{"formula": "monoclinic Ti8C3N4", "sg": "C2/m", "xc": "DFT (r2SCAN)", "Ti 3d electron count per atom (filled states)": 2.6, "Ti 3d-band center vs. EF (occupied states) [eV]": -3.47, "C 2p electron count per atom (filled states)": 3.4, "C 2p-band center vs. EF (occupied states) [eV]": -3.74, "N 2p electron count per atom (filled states)": 4.2, "N 2p-band center vs. EF (occupied states) [eV]": -5.34}
{"formula": "rhombohedral Zr2RhAl3", "sg": "R-3m", "xc": "DFT (r2SCAN)", "4d-projected local density of states at the Fermi level per eV per zirconium atom": 1.32, "4d-projected local density of states at the Fermi level per eV per rhodium atom": 0.53, "3p-projected local density of states at the Fermi level per eV per aluminum atom": 0.25}